α-cristobalite SiO2(101) surface with 4.9 single silanols/nm², etch step (*O)3SiF + SF4(g) → (*O)2SiF2 + *OSF3 (SF4 breaking the Si-O back bond), in-plane cell area of 1.63 nm²
functional: transition-state theory on rev-vdW-DF2//r²SCAN+rVV10
remark: r2SCAN+rVV10 missed its lab check on barriers
log10 of the rate of crossing the barrier in s⁻¹ (from the gas at 1 Torr, per free site, 25 °C): -14.1
log10 of the rate of crossing the barrier in s⁻¹ (from the gas at 1 Torr, per free site, 250 °C): -7.8
log10 of the rate of crossing the barrier in s⁻¹ (from the gas at 1 Torr, per free site, 600 °C): -4.3
log10 of the rate constant of crossing the barrier in s⁻¹ (from the adsorbed state, 25 °C): -10.7
log10 of the rate constant of crossing the barrier in s⁻¹ (from the adsorbed state, 250 °C): -1.1
log10 of the rate constant of crossing the barrier in s⁻¹ (from the adsorbed state, 600 °C): 4.0

C substituting for Sn in free-standing monolayer 1T-SnS2
functional: r²SCAN+rVV10 with spin–orbit coupling
remark: one charge is never the lowest in HSE06 (negative U); such values missed their lab check
transition level above valence band (+2/+1): 0.61 eV
transition level below conduction band (+2/+1): 1.35 eV
transition level relative to the vacuum level (+2/+1): -6.50 eV
transition level above valence band (+1/0): 0.13 eV
transition level below conduction band (+1/0): 1.82 eV
transition level relative to the vacuum level (+1/0): -6.98 eV

melt-quenched amorphous InGaZnO4 (quench rate 3 K/ps), Zn atom (bonded to 4 O; 3.47 Å from the defect) at interstitial H (charge -1; as H on metal; nearest metals Zn at 1.7 Å, In at 1.8 Å, In at 2.8 Å, Ga at 3.3 Å and Zn at 3.5 Å)
functional: HSE06 on r²SCAN geometries
remark: such values missed their lab check; a learned potential made the glass; usually not the lowest form at this charge
quadrupole coupling C_Q of ⁶⁷Zn: 10.4 MHz

aqueous oxidation of the Si-B bond of SiH2(OH)-BH3⁻ (a cluster model of boron-doped silicon) by H2O2, one-step oxidation, [etchant] = 1 M, 3 extra explicit H2O
functional: ωB97M-V/C-PCM//B3LYP-D4
remark: this method missed its lab check; B3LYP-D4 and ωB97M-V disagree, so the saddle may be misplaced; probably too high, as this functional overestimates saddles with a long O-O bond
Gibbs energy barrier at 25 °C (largest rise from the reactants or any minimum reached first): 136.1 kJ/mol
log10 of the Eyring rate per bond in s⁻¹ (25 °C, 1 mol/L of etchant): -11.0

the reaction cyclo[C(CH2CH3)(SiCl2)CHCHCHCH]* → (EtCp)* + SiCl2* on Ni-terminated δ-Ni2Si(100) (axes b < a < c)
functional: harmonic transition-state theory on optB88-vdW//rev-vdW-DF2
remark: the same calculation in rev-vdW-DF2 missed its lab check on barriers
log10 of the forward rate constant in s⁻¹ (200 °C): 1.7
log10 of the forward rate constant in s⁻¹ (300 °C): 4.0
log10 of the forward rate constant in s⁻¹ (400 °C): 5.6
log10 of the backward rate constant in s⁻¹ (300 °C, per site at unit coverages): 2.1

amorphous indium gallium zinc oxide with an atomic ratio of In:Ga:Zn = 1:1:2, In atom (neighbours O at 2.07, 2.16, 2.17, 2.26 and 2.26 Å; nearest metal Ga at 2.91 Å; 3.69 Å from the defect) at an O vacancy holding one H (charge 0; as H on metal; the missing O was bonded to 1 In and 2 Zn; nearest metals Zn at 1.8 Å, Zn at 2.2 Å, Zn at 2.8 Å, In at 3.0 Å and Zn at 3.3 Å)
functional: r²SCAN
remark: not checked against measurements; a learned potential made the glass; it may ionize in a larger cell; this method's Ga and In couplings were 30 to 70% too small in two measured radicals; the isotropic part lacks core polarization; this form is never the stable one in HSE06
isotropic ¹¹⁵In hyperfine coupling: 1017 MHz
principal ¹¹⁵In hyperfine value (smallest in size): 984 MHz
principal ¹¹⁵In hyperfine value (middle in size): 986 MHz
principal ¹¹⁵In hyperfine value (largest in size): 1081 MHz

molybdenum at the Σ9 (221)[1-10] symmetric tilt grain boundary in fcc copper, solute on the Cu site 0.5 Å away from the interface plane, boundary area of 0.77 nm² per solute atom
functional: r²SCAN
remark: this method missed its lab check
segregation energy from a substitutional site in bulk Cu (negative if bound): 0.17 eV

GaAs, W_Ga center, defect charge +1, spin moment 2 μ_B, phonon-electron scattering not included
functional: HSE06 (partly with r²SCAN force constants) + T-matrix and Boltzmann transport
remark: the same calculation in r2SCAN missed its lab check on dopants that give free carriers; the defect's scattering is probably a little low; leaves out scattering by the defect's spin or reorientation
threshold defect concentration (lowering the lattice thermal conductivity at 300 K by 10%): 1e+19 cm⁻³
threshold defect concentration (lowering the lattice thermal conductivity at 300 K by 50%): 1.5e+20 cm⁻³

O DB with three Hf back bonds near the amorphous HfO2/monolayer WS2 interface, 1.5 Å into the amorphous HfO2 from interface 2, Fermi level at the VBM of monolayer WS2, against H2 molecules
functional: r²SCAN+rVV10
remark: one site in one model; not checked against measurements
formation energy from the H-passivated site (charge 0): 2.49 eV
formation energy from the H-passivated site (charge -1): 2.23 eV

gas-phase ion-pair formation e⁻ + triaz → CH3CHNNNCH(CH3)2⁺ + CH3⁻ + e⁻, parent molecule: the neutral radical of the 1,3-diisopropyltriazenido ligand
functional: B2GP-PLYP-D3(BJ)//ωB97X-D3(BJ)
remark: not checked against measurements
thermochemical threshold energy at 0 K: 8.99 eV

single Re atom on freestanding monolayer 1H-WS2 with a V_W defect
functional: RPBE on r²SCAN+rVV10 geometries
remark: the same calculation in r2SCAN+rVV10 missed its lab check; a second code binds it more weakly
binding energy (at its deepest site, against the free atom, positive if bound): 11.42 eV

Si(100)-(2×1), with one H on each dimer atom, etch step (*Ge)(*Si)(*SiH)SiF + HF(g) → (*Ge)(*SiH)SiF2 + *SiH (HF breaking the Si-Si back bond; Ge in place of one of the site's Si neighbours), 1.18 nm² cell
functional: transition-state theory on RPBE//r²SCAN+rVV10
remark: r2SCAN+rVV10 missed its lab check on barriers
log10 of the rate of crossing the barrier in s⁻¹ (from the gas at 1 Torr, per free site, 25 °C): -21.7
log10 of the rate of crossing the barrier in s⁻¹ (from the gas at 1 Torr, per free site, 250 °C): -11.1
log10 of the rate of crossing the barrier in s⁻¹ (from the gas at 1 Torr, per free site, 600 °C): -5.3